Calculated properties

Formula, Symmetry, Case, Functional, Remark, Surface energy [J/m2]
GaIn2Ba, #38, "(010) slab, film 5.0 angstroms in thickness", PET-OMAD-S (machine-learned potential), -, 0.44
NbTaN, #11, "(010) slab, film 4.6 angstroms in thickness", PET-OMAD-S (machine-learned potential), -, 2.79
Ti3CuAl2, P2/m, "(001) surface, 13.7 Å film", r2SCAN+D3(BJ)-ATM, -, 2.15
AuAsTe, #12, "(100) slab, film 5.9 angstroms in thickness", r2SCAN+rVV10, doubtful: it includes the strain energy of another functional's geometry, 0.39